DFT results

| Formula | Space group | System | Functional | Result |
|---|---|---|---|---|
| Ni₃CoO₆ | R3, #146 | - | PBEsol, harmonic | PBEsol frequency of the lowest zone-center optical mode (imaginary given as negative) 199 cm⁻¹; highest Γ-point phonon frequency without LO-TO splitting (PBEsol) 617 cm⁻¹; lowest cell-doubling zone-boundary phonon frequency from PBEsol (imaginary frequencies given as negative) 135 cm⁻¹; most negative phonon frequency (PBEsol, 0 if no imaginary modes) 0 cm⁻¹; maximum lattice vibrational frequency at the PBEsol level 617 cm⁻¹; PBEsol mean phonon frequency ⟨ω⟩ 397 cm⁻¹ |
| TiBeSi | P63/mmc | - | PBEsol, harmonic | PBEsol frequency of the lowest zone-center optical mode (imaginary given as negative) 250 cm⁻¹; highest Γ-point phonon frequency without LO-TO splitting (PBEsol) 704 cm⁻¹; lowest cell-doubling zone-boundary phonon frequency from PBEsol (imaginary frequencies given as negative) 90 cm⁻¹; most negative phonon frequency (PBEsol, 0 if no imaginary modes) 0 cm⁻¹; maximum lattice vibrational frequency at the PBEsol level 737 cm⁻¹; PBEsol mean phonon frequency ⟨ω⟩ 372 cm⁻¹ |
| Cs₂RbBiCl₆ | R3̄, #148 | - | PBEsol, harmonic | PBEsol frequency of the lowest zone-center optical mode (imaginary given as negative) 37 cm⁻¹; highest Γ-point phonon frequency without LO-TO splitting (PBEsol) 253 cm⁻¹; lowest cell-doubling zone-boundary phonon frequency from PBEsol (imaginary frequencies given as negative) -12 cm⁻¹; most negative phonon frequency (PBEsol, 0 if no imaginary modes) -12 cm⁻¹; maximum lattice vibrational frequency at the PBEsol level 255 cm⁻¹ |
| LuAl₂Si₂ | P3̄m1, #164 | - | PBEsol, harmonic | PBEsol frequency of the lowest zone-center optical mode (imaginary given as negative) 156 cm⁻¹; highest Γ-point phonon frequency without LO-TO splitting (PBEsol) 389 cm⁻¹; lowest cell-doubling zone-boundary phonon frequency from PBEsol (imaginary frequencies given as negative) 62 cm⁻¹; most negative phonon frequency (PBEsol, 0 if no imaginary modes) 0 cm⁻¹; maximum lattice vibrational frequency at the PBEsol level 390 cm⁻¹; PBEsol mean phonon frequency ⟨ω⟩ 236 cm⁻¹ |
| SrIr₂Ge₂ | I4/mmm, #139 | element: Ge | PBEsol, harmonic | PBEsol frequency of the lowest zone-center optical mode (imaginary given as negative) 118 cm⁻¹; highest Γ-point phonon frequency without LO-TO splitting (PBEsol) 252 cm⁻¹; lowest cell-doubling zone-boundary phonon frequency from PBEsol (imaginary frequencies given as negative) 59 cm⁻¹; most negative phonon frequency (PBEsol, 0 if no imaginary modes) 0 cm⁻¹; maximum lattice vibrational frequency at the PBEsol level 252 cm⁻¹; PBEsol mean phonon frequency ⟨ω⟩ 157 cm⁻¹ |
| LaNi₂Rh₂Sn | Cmmm, #65 | - | PBEsol, harmonic | PBEsol frequency of the lowest zone-center optical mode (imaginary given as negative) 73 cm⁻¹; highest Γ-point phonon frequency without LO-TO splitting (PBEsol) 285 cm⁻¹; lowest cell-doubling zone-boundary phonon frequency from PBEsol (imaginary frequencies given as negative) -62 cm⁻¹; most negative phonon frequency (PBEsol, 0 if no imaginary modes) -62 cm⁻¹; maximum lattice vibrational frequency at the PBEsol level 312 cm⁻¹ |
| TlAgBe₂Te₄ | I4̄, #82 | - | PBEsol, harmonic | PBEsol frequency of the lowest zone-center optical mode (imaginary given as negative) 41 cm⁻¹; highest Γ-point phonon frequency without LO-TO splitting (PBEsol) 468 cm⁻¹; lowest cell-doubling zone-boundary phonon frequency from PBEsol (imaginary frequencies given as negative) 34 cm⁻¹; most negative phonon frequency (PBEsol, 0 if no imaginary modes) 0 cm⁻¹; maximum phonon frequency (PBEsol) 471 cm⁻¹; PBEsol mean phonon frequency ⟨ω⟩ 180 cm⁻¹ |
| Li₄TcO₅ | I4/m, #87 | - | PBEsol, harmonic | PBEsol frequency of the lowest zone-center optical mode (imaginary given as negative) 184 cm⁻¹; highest Γ-point phonon frequency without LO-TO splitting (PBEsol) 713 cm⁻¹; lowest cell-doubling zone-boundary phonon frequency from PBEsol (imaginary frequencies given as negative) 81 cm⁻¹; most negative phonon frequency (PBEsol, 0 if no imaginary modes) 0 cm⁻¹; maximum lattice vibrational frequency at the PBEsol level 739 cm⁻¹; PBEsol mean phonon frequency ⟨ω⟩ 382 cm⁻¹ |
| LaRhIn5 | P4/mmm | element: In | PBEsol, harmonic | PBEsol frequency of the lowest zone-center optical mode (imaginary given as negative) 65 cm⁻¹; highest Γ-point phonon frequency without LO-TO splitting (PBEsol) 185 cm⁻¹; lowest cell-doubling zone-boundary phonon frequency from PBEsol (imaginary frequencies given as negative) 32 cm⁻¹; most negative phonon frequency (PBEsol, 0 if no imaginary modes) 0 cm⁻¹; maximum lattice vibrational frequency at the PBEsol level 187 cm⁻¹; PBEsol mean phonon frequency ⟨ω⟩ 112 cm⁻¹ |
| Ti₂O₃(C₄O₄) | Cmmm, #65 | - | PBEsol, harmonic | PBEsol frequency of the lowest zone-center optical mode (imaginary given as negative) 90 cm⁻¹; highest Γ-point phonon frequency without LO-TO splitting (PBEsol) 1798 cm⁻¹; lowest cell-doubling zone-boundary phonon frequency from PBEsol (imaginary frequencies given as negative) 20 cm⁻¹; most negative phonon frequency (PBEsol, 0 if no imaginary modes) 0 cm⁻¹; maximum lattice vibrational frequency at the PBEsol level 1798 cm⁻¹; PBEsol mean phonon frequency ⟨ω⟩ 566 cm⁻¹ |
| NaPdH₂ | P4/mmm, #123 | - | PBEsol, harmonic | PBEsol frequency of the lowest zone-center optical mode (imaginary given as negative) 174 cm⁻¹; highest Γ-point phonon frequency without LO-TO splitting (PBEsol) 1450 cm⁻¹; lowest cell-doubling zone-boundary phonon frequency from PBEsol (imaginary frequencies given as negative) 49 cm⁻¹; most negative phonon frequency (PBEsol, 0 if no imaginary modes) 0 cm⁻¹; maximum lattice vibrational frequency at the PBEsol level 1626 cm⁻¹; PBEsol mean phonon frequency ⟨ω⟩ 542 cm⁻¹ |
| ScSb | P6₃/mmc, #194 | element: Sc | PBEsol, harmonic | PBEsol frequency of the lowest zone-center optical mode (imaginary given as negative) 75 cm⁻¹; highest Γ-point phonon frequency without LO-TO splitting (PBEsol) 260 cm⁻¹; lowest cell-doubling zone-boundary phonon frequency from PBEsol (imaginary frequencies given as negative) 40 cm⁻¹; most negative phonon frequency (PBEsol, 0 if no imaginary modes) 0 cm⁻¹; maximum lattice vibrational frequency at the PBEsol level 260 cm⁻¹; PBEsol mean phonon frequency ⟨ω⟩ 153 cm⁻¹ |